DFT results

r²SCAN+rVV10 predicts that the (0001) surface of BaMg2P2 [P-3m1] (ending in Mg over P) has an outward relaxation of surface Mg atoms relative to the slab center of -0.14 Å.

r²SCAN+rVV10 gives an In3Se2S2(100) slab [C2/m] (top layer S, then In) a surface energy γ of 0.3 J m-2.

DFT (r2SCAN) gives a EuIrSi3(100) slab [I4mm] (top layer EuIrSi3, then EuIrSi3) a half the trace of the surface stress tensor (tensile positive) of 1.8 N/m.

hybrid DFT (HSE06) predicts that a (100)-oriented surface of aluminium cyclohexaphosphate (AlP3O9) (top layer 2 O, then Al, from the bulk band edges) has an electron affinity (EA) of 1.3 eV.